DFT results

Crystal	Case	Theory	Remark	non-dissociative adsorption energy (negative if bound) [eV]
bare Ru(0001) surface	bis(cyclopentadienyl)ruthenium adsorbed on a full inhibitor layer of pyridine (bound by pyridine → pyridine*; 2.5 per nm²), 1.57 nm² cell	rev-vdW-DF2//r2SCAN+rVV10	not checked against measurements	-0.66